{"compound": "cubic CaF₂", "system": "interstitial potassium atom", "method": "r²SCAN", "remark": "this charge state isn't settled", "dNN(K–F) at q = 0 [angstrom]": 2.37}